First-principles data

Compound; Symmetry; System; Functional; Result
barium titanate (BaTiO3); R-3, No. 148; keeping the BaZrO3 lattice; PBEsol+DMFT; "largest local d moment surviving at long times in the paramagnet 0.050 μ_B; largest instantaneous d-electron local moment 1.179 μ_B"
Rh4As4Se3S; Cm, No. 8; -; r2SCAN+D3(BJ)-ATM; average volume per atom 17.8 A^3/atom
3R-silver indium oxide; -; -; PET-OMAD-S+D3(BJ) (machine-learned potential); "lattice thermal conductivity at 300 K, averaged over x, y and z 13.57 W/m-K; phonon thermal conductivity perpendicular to the c-axis at 300 K 11.95 W/m-K; lattice thermal conductivity parallel to c (300 K) 16.82 W/m-K; directionally averaged lattice thermal conductivity at 300 K without isotope scattering 13.63 W/m-K"
BeMgCd2Te2Se2; Cmm2, No. 35; -; MACE-MPA-0 (machine-learned potential); "transverse wave speed cT in a polycrystalline solid 1.884 km s⁻¹; elastic-constant Debye temperature TD 205.3 K"